Computed values

[DFT-r2SCAN] orthorhombic SrCuGa₂Si (Imm2): C44 = 45.8 GPa, C55 = 57.6 GPa, C66 = 43.3 GPa
[DFT-r2SCAN] monoclinic Ca₂HfTaP₄ (P2/m): C11 = 185 GPa, C12 = 45.2 GPa, C13 = 60.2 GPa, C22 = 184 GPa, C23 = 60.4 GPa, C33 = 169 GPa
[DFT-r2SCAN] trigonal SrCaMg₂Sn₂ (P3̄m1): C11 = 95.3 GPa, C12 = 25.3 GPa, C13 = 19.7 GPa, C33 = 46.6 GPa, C44 = 31.0 GPa, C14 = 4.3 GPa
[DFT-r2SCAN] hexagonal Cu₇P₁₂S₉Br₇ (P6₃mc): C11 = 53.1 GPa, C12 = 23.1 GPa, C13 = 14.8 GPa, C33 = 29.5 GPa, C44 = 10.9 GPa
[DFT-r2SCAN] orthorhombic MgAuIn₂ (Cmcm): C11 = 76.0 GPa, C12 = 59.4 GPa, C13 = 64.3 GPa, C22 = 118 GPa, C23 = 48.0 GPa, C33 = 104 GPa
[DFT-r2SCAN] rhombohedral Ni₂CuGe₄ (R3̄m): C11 = 177 GPa, C12 = 101 GPa, C13 = 78.4 GPa, C33 = 217 GPa, C44 = 50.6 GPa, C14 = -0.8 GPa
[DFT-r2SCAN] Y5Pt2 (C2/c): C11 = 77.8 GPa, C12 = 51.3 GPa, C13 = 47.6 GPa, C22 = 97.2 GPa, C23 = 54.6 GPa, C33 = 104 GPa
[DFT-r2SCAN] tetragonal Pd₉Ag₂Au (P4/mmm): C11 = 199 GPa, C12 = 143 GPa, C13 = 146 GPa, C33 = 201 GPa, C44 = 74.9 GPa, C66 = 72.5 GPa
[DFT-r2SCAN] tetragonal CaMgPdGe₂ (I4̄m2): C11 = 125 GPa, C12 = 41.8 GPa, C13 = 52.9 GPa, C33 = 162 GPa, C44 = 50.4 GPa, C66 = 36.5 GPa
[r2SCAN+rVV10] monoclinic PtSn₂Bi₂Se₂ (C2/m): C44 = 22.8 GPa, C55 = 11.1 GPa, C66 = 13.3 GPa, C15 = 9.8 GPa, C25 = -5.1 GPa, C35 = -0.4 GPa
[DFT-r2SCAN] orthorhombic NiAgIn₂ (Imm2): C44 = 31.3 GPa, C55 = 30.4 GPa, C66 = 52.4 GPa
[DFT-r2SCAN] orthorhombic Ag₃GaAl₂ (Pmmn): C11 = 139 GPa, C12 = 75.3 GPa, C13 = 71.6 GPa, C22 = 153 GPa, C23 = 60.2 GPa, C33 = 167 GPa
[DFT-r2SCAN] orthorhombic Cu₄Zn₃ (Immm): C44 = 90.7 GPa, C55 = 31.2 GPa, C66 = 92.6 GPa
[r2SCAN+rVV10] monoclinic TiNbSe₄ (P2/m): C46 = -0.3 GPa
[DFT-r2SCAN] orthorhombic TiRh₆In₅ (Cmmm): C11 = 263 GPa, C12 = 114 GPa, C13 = 158 GPa, C22 = 263 GPa, C23 = 155 GPa, C33 = 213 GPa
[DFT-r2SCAN] orthorhombic CoRuP (Pnma): C11 = 390 GPa, C12 = 170 GPa, C13 = 193 GPa, C22 = 396 GPa, C23 = 173 GPa, C33 = 431 GPa